Simulation summary

Formula & Symmetry & System & Theory & Remark & Result \\
\hline
interstitial O in amorphous Ga-Zn-O with an Ga/Zn atomic ratio of 1/5 & - & where at net charge 0 the defect is a peroxide dumbbell, its two O ends bound to Zn at 1.93/2.08 Å and 1.94/1.98 Å respectively & HSE06 (relaxed in HSE06) & a learned potential made the glass; not checked against measurements, and a related check on crystals missed; one site in one model; includes a lasting rearrangement of the glass; a lower form of another sort isn't counted & (-1/-2) level relative to the valence band maximum 0.53 eV \\
β-Si$_3$N$_4$ & #176 & ($\mathrm{P_{Si}}$ + $\mathrm{P_{Si}}$) complex, spin magnetic moments of 1 and 0 μB in charge states +1 and 0, respectively, metastable in charge state 0 & r²SCAN & one charge is never the lowest (negative U); this method missed its lab check & (+1/0) level relative to the valence band maximum 2.51 eV; (+1/0) level's depth below the conduction band minimum 2.48 eV \\
cristobalite-like GeSe$_2$ & #122 & point defect $\mathrm{Mn_{i}}$ & r²SCAN+rVV10 with HSE06 band edges & a lower state may be missing; less sure for a partly filled d or f shell & (+2/0) level relative to the valence band maximum 1.30 eV; (+2/0) level's depth below the conduction band minimum 1.07 eV; (0/-2) level relative to the valence band maximum 1.95 eV; (0/-2) level's depth below the conduction band minimum 0.43 eV \\
Si$_2$CN$_4$ & #41 & point defect $\mathrm{W_{C}}$ & DD-RSH-CAM & spin-orbit coupling matters here, and is left out; less sure for a partly filled d or f shell & (+2/+1) level relative to the valence band maximum 2.47 eV; (+2/+1) level's depth below the conduction band minimum 4.99 eV; (+1/-1) level relative to the valence band maximum 3.63 eV; (+1/-1) level's depth below the conduction band minimum 3.83 eV; (-1/-2) level relative to the valence band maximum 5.32 eV; (-1/-2) level's depth below the conduction band minimum 2.14 eV \\
alpha-Al$_2$O$_3$ & #167 & ($\mathrm{Y_{Al}}$ + $\mathrm{H_{i}}$) complex, most stable configuration of each charge state & r²SCAN & not checked against measurements & (+1/-1) level relative to the valence band maximum 4.39 eV; d(E$_T$ − E$_V$)/dp, +1/-1 level 7 meV/GPa; pressure coefficient of E$_C$ − ε(+1/-1) 43 meV/GPa \\
4H-SiC & - & ($\mathrm{B_{C}}$ + $\mathrm{V_{Si}}$) complex, at h-C and h-Si lattice sites, total magnetization 0 μB for q = +1 and 1 μB for q = 0 & HISS & one charge is never the lowest (negative U); the same atoms are lower as another defect; the spin is unsure; it has rearranged away from the named sites; this method missed its lab check & (+1/0) level relative to the valence band maximum 2.56 eV; (+1/0) level's depth below the conduction band minimum 1.12 eV \\
rhombohedral LaAlO$_3$ & - & ($\mathrm{Mg_{Al}}$ + $\mathrm{N_{O}}$) complex, most stable configuration of each charge state & DD-r²SCAN & not checked against measurements & (+4/+3) level relative to the valence band maximum 0.37 eV \\
zinc-blende ZnS & - & point defect $\mathrm{V_{Zn}}$, spin magnetic moments of 0 and 1 μB in charge states 0 and -1, respectively & HSE06 & one charge is never the lowest (negative U) & (0/-1) level relative to the valence band maximum 1.01 eV; (0/-1) level's depth below the conduction band minimum 2.37 eV \\